Computed values

the tetragonal Ca5Ag (110) surface (P4/mmm, no. 123) (10.7 Å film) was studied in HISS+SOC, where its calculated band gap equals 0.00 eV.
the rhombohedral Zr4CuC2N (11-20) surface (R-3m, no. 166) (8.2 Å film) was studied in HSE, where its calculated band gap equals 0.00 eV.
Within HSE, trigonal Hf2N2Se (P-3m1, no. 164) is found to have a calculated band gap of 1.45 eV.
Within r²SCAN, the rhombohedral InSnBr3 (11-20) surface (R-3, no. 148) (7.8 Å film) is found to have a calculated band gap of 2.19 eV.